r2SCAN+rVV10 with HSE06 band edges gives a W(110) contact to monolayer GaTe (remark: this method failed a lab check: a barrier's change between two contacts, against spectra) an E_c − E_F at the interface of 0.705 eV and an E_F − E_v at the interface of 1.417 eV.